First-principles data

| Formula | Symmetry | Case | Functional | Remark | Result |
|---|---|---|---|---|---|
| NiSi2 | Fm-3m | Ru substituting for Ni, 1 in 8 | r²SCAN+rVV10 | - | density of states N(E) averaged over approximately E$_{F}$ ± 0.4 eV 0.245 states/eV per atom |
| Ge$_{3}$C | P3m1, #156 | neutral Ge vacancy (VGe) (site 6 of 6), calculated in a cell of 32 atoms | GGA-PBEsol | doubtful: a label or description may not fit the structure that was computed | avg. 1NN radial relaxation around the defect (+ outward, − inward) -0.016 angstrom; largest atomic shift in the host crystal 2.069 angstrom |
| MgBaNa$_{2}$P$_{2}$O$_{8}$ | P$\bar{3}$, #147 | - | GGA-PBE | - | formation enthalpy -2.6 eV/atom |
| ordered In$_{0.75}$Ga$_{0.25}$Se$_{0.75}$S$_{0.25}$ | P3m1, #156 | Te-for-S substitution (TeS), 1/4 substitution | r²SCAN+D4 | doubtful: it includes the strain energy of another functional's geometry | substitution energy 0.7 eV |
| In2NAs | P3m1 | Cd substituting for In (4-fold site), 25% Cd | DFT-LDA | - | density of states N(E) averaged over approximately E$_{F}$ ± 0.4 eV 0.247 states/eV per atom |
| ordered Al$_{0.75}$Ga$_{0.25}$As | P$\bar{4}$3m, #215 | - | DFT-LDA | - | highest zone-center phonon frequency of the computed cell 381.2 cm⁻¹ |
| (11$\bar{2}$0)-oriented ordered Sn$_{0.25}$Si$_{0.75}$C surface | P3m1, #156 | t$_{film}$ = 6.4 Å | GGA-PBEsol | - | surface energy σ 2.2 J/m² |
| LiP$_{5}$ | Pna2$_{1}$, #33 | Ge-for-P substitution (GeP) (site 5 of 5), 1/20 substitution | PET-OMat-S (machine-learned potential) | - | substitution energy 0.9 eV |